{"compound": "Ti₂TaMoCo₈", "space_group": "Pmm2", "system": "substitutional hafnium on the titanium site (next to 12 Co, 2 Ta and 2 Ti), 1 out of 4", "method": "r2SCAN meta-GGA", "remark": "doubtful", "density of states within about 0.4 eV of the Fermi level [states/eV per atom]": 0.997, "spin polarisation near the Fermi level [%]": -21.72, "net spin moment of the cell [μB]": 23.36, "largest spin moment on one atom [μB]": 1.606}